Calculations on substitutional S at the Al site of the Σ5 (310)[001] symmetric tilt grain boundary in CsCl-type RhAl (one impurity atom per 0.84 nm²) with DFT-PBEsol (remark: not checked against measurements) yield an impurity segregation energy at the most favourable site with respect to a substitutional lattice site in bulk RhAl (negative = exothermic) of -1.83 eV.
Calculations on Cl substituting for Al at the coincidence interface of RhAl(110) with O-terminated α-quartz SiO2(0001) (substituting for Al 0.4 Å from the interface plane, towards the SiO2, one solute atom per 1.25 nm², matched at 10:6 surface cells, rotated by 0°, SiO2 strained by 0.9% and -1.1%) with DFT-r2SCAN (remark: not checked against measurements; an idealized interface, with no sites tried inside the SiO2; the partner has distorted; a lower structure may exist; a lower, rearranged form isn't counted; the solute relaxes over 1 Å off that site) yield a solute segregation energy, referenced to a substitutional site in bulk RhAl (negative values favour segregation) of -2.42 eV.